Calculated properties

Calculations on Ti2S [P63/mmc, no. 194] (on the lattice of Ti2Se) with DFT-r2SCAN yield an avg. NN distance rNN of 2.537 Å and an average S-site bond length (6 nearest neighbors) of 2.537 Å.

With DFT-HSE06, we obtain for Cd3AsClI2 [Pm] (on the lattice of Cd3SbClI2) an avg. NN distance rNN of 2.710 Å and an average As-site bond length (4 nearest neighbors) of 2.625 Å.

With DFT-r2SCAN, we obtain for Cd3Zn5O8 [P3m1] (on the lattice of Mg3Zn5O8) an avg. NN distance rNN of 1.929 Å and an average Cd-site bond length (4 nearest neighbors) of 2.084 Å.

With DFT-r2SCAN, we obtain for K4CaSnSe2Te2 [Pm] (on the lattice of K4SnPbSe2Te2) an avg. NN distance rNN of 2.933 Å and a Ca-site bond distance averaged over the first neighbor shell of 2.682 Å.

Calculations on fluorite-type PtGa2 [Fm-3m, no. 225] (+2% uniaxial strain along [001], other dimensions held) with DFT-r2SCAN yield an avg. NN distance rNN of 2.586 Å, a shortest bond length from Pt to its first coordination sphere of 2.586 Å and a distance from Pt to its farthest first-shell neighbor of 2.586 Å.

With DFT-r2SCAN, we obtain for ScZrAg4Ga2 [P-6m2, no. 187] (on the lattice of ScZrPd4Ga2) an avg. NN distance rNN of 2.637 Å and an average Ag-site bond length (11 nearest neighbors) of 2.791 Å.

Calculations on Pt3Cd2Cu [P-3m1, no. 164] (on the lattice of Pt3Ag2Cu) with DFT-r2SCAN yield an avg. NN distance rNN of 2.695 Å and an average Cd-site bond length (12 nearest neighbors) of 2.826 Å.

With DFT-r2SCAN, we obtain for Pb3Hg5S6Se2 [P3m1, no. 156] (on the lattice of Cd3Hg5S6Se2) an avg. NN distance rNN of 2.576 Å and an average Pb-site bond length (4 nearest neighbors) of 2.769 Å.